First-principles data

[PBEsol on HSE06 geometries] diamond cubic Si [Fd-3m], B on Si's site next to interstitial Fe, charge +1, spin 2, about Cs symmetry, nucleus: Si with 1 B at 2.10 Å and 3 Si at 2.39 Å, 4.27 Å from the atom with the most spin (remark: the isotropic part lacks core polarization): Fermi-contact hyperfine coupling a for silicon-29 = -8.16 MHz, ²⁹Si dipolar hyperfine coupling T (A∥ = a_iso + 2T) = -1.13 MHz
[HSE06] 4H-silicon carbide [P63mc, hexagonal], Mg_Si-H_i, 4H polytype, charge 0, spin 1/2, on the quasi-cubic site of Si, about C1 symmetry, nucleus: Si with 4 C at 1.85 to 1.89 Å, 1.85 Å from the atom with the most spin, the lower in isotropic coupling's size of 2 such (remark: the isotropic part lacks core polarization): Fermi-contact hyperfine coupling a for silicon-29 = 25.9 MHz, ²⁹Si dipolar hyperfine coupling T (A∥ = a_iso + 2T) = -0.30 MHz